Fe2Li6CuAg (Cm) (using the Fe2Pd6CuAg cell parameters) was studied in r2SCAN, where its theoretical E_gap equals 0.0 eV. Within AM05, Cr7Pb (I4/mmm) (remark: doubtful: it includes the strain energy of another functional's geometry) is found to have a ΔH_f of 0.4 eV per atom. Within r2SCAN, Ge2Si (I4/mmm) is found to have a volumetric mass density of 4.982 g/cm3, an average nearest-neighbour interatomic distance of 2.660 Å, a lattice parameter along the a axis of 4.444 Å, a cell length c of 5.850 Å and an average of the 10 shortest interatomic distances from the Ge site of 2.906 Å. GaAl4Sb2As3 (I-4m2) was studied in PBEsol, where its electron effective mass m* equals 0.12 mₑ. Sn3Si3C8 (R3m) (at 1.5 GPa) was studied in PBEsol, where its density of states within about 0.4 eV of the Fermi energy equals 0.056 states/eV per atom. lithium antimonate (R-3c) was studied in PBEsol, where its volumetric mass density equals 5.610 g/cm3, its average nearest-neighbour interatomic distance equals 1.927 Å, its lattice parameter along the a axis equals 5.183 Å, its cell length c equals 13.49 Å and its average of the 6 shortest interatomic distances from the Sb site equals 1.991 Å. Within SevenNet-0 (machine-learned potential), Ga8N2AsP3Sb2 (C2) is found to have a volume of 21 Å³ per atom. Within PBEsol, NbRu4Al3 (Cmmm) is found to have a volume of 14 Å³ per atom. RhSbS (Pmn21) (uniaxially strained by -0.75% along [100]) was studied in r2SCAN, where its longest Sb–neighbour distance in the first coordination sphere equals 2.562 Å and its mean ε_trans equals 0.219 %. Within PET-MAD-S 1.6 (machine-learned potential), Ti15Al6Bi2As (Fmmm) is found to have a Hill-averaged shear modulus G_H of 49.32 GPa, an E_VRH of 128.1 GPa, a ν_H of 0.298, an isotropic aggregate V_P of 5.539 km/s, a v_t (polycrystal) of 2.970 km/s and a θ_D from the mean sound velocity of 384.1 K. Within PBEsol+DMFT, NiAs-type VS (P63/mmc) (at 5 GPa) is found to have a largest paramagnetic-state d-shell local moment at long times of 0.387 μ_B, a largest instantaneous d-shell magnetic moment of 1.929 μ_B and a quasiparticle mass renormalisation of 1.448. Within HSE06+D3(BJ), Pt3PdTe8 (R-3m) (using the Pt3PdSe8 cell parameters) is found to have a density of states within about 0.4 eV of the Fermi energy of 0.367 states/eV per atom.